formula & symmetry & functional & bulk modulus [GPa] \\
\hline
LaIr₄Ge₆ & I-42m & GGA-PBEsol & 164 \\
PdPt₃Ge₂ & Pmc2₁ & GGA-PBEsol & 196 \\
Na₅AsO₄Te & P4/nmm & MACE-MPA-0+D3(BJ) (machine-learned potential) & 33 \\
NbCoGe & P6₃mc & MACE-MPA-0 (machine-learned potential) & 208 \\
In₃NPSb & Cm & PET-OMAD-S (machine-learned potential) & 61 \\
Ba4Mg4Si3Ge & Pm & MACE-MPA-0 (machine-learned potential) & 36 \\
CaPb2SnTeS3 & Pm & r²SCAN & 42 \\
HfZn₃Ga₃ & R-3m & HSEsol & 90 \\
lanthanum scandate (LaScO₃) & R-3 & HSE & 139 \\
Ti₄ZnN₃ & P6₃/mmc & HSE & 205 \\
CsRb₂Au₃Sb₂ & R-3m & GGA-PBEsol & 20 \\
BaRa₃Te₄ & Pm-3m & r²SCAN & 29 \\
Fe₂CoPt₃ & Cmmm & GGA-PBEsol & 237 \\
Zn₃In₂Se₆ & R3 & GGA-PBEsol & 43 \\
PdPtIn₂ & P4/mmm & GGA-PBEsol & 149 \\
Ca₃Pd₄Sn₂ & C2/m & GGA-PBEsol & 68 \\
TaNbV10 & C2/m & GGA-PBEsol & 194 \\
Ag₄PdSn & C2 & PET-MAD-S 1.6 (machine-learned potential) & 96 \\
ScRuPtSn & I-4m2 & PET-OMat-S (machine-learned potential) & 159 \\
Rb2TeBr2Cl2I2 & C2/m & LDA & 25 \\
Ti5Ru4Pd & P4/mmm & PET-OMat-S (machine-learned potential) & 190 \\
ordered Cs₁.₅KLi₀.₅Bi & R-3m & GGA-PBEsol & 11 \\
AuNbS₃ & P2₁/m & rVV10 & 47 \\
Hf₄Zr₈AgAu₃ & I4/mmm & SevenNet-l3i5 (machine-learned potential) & 106 \\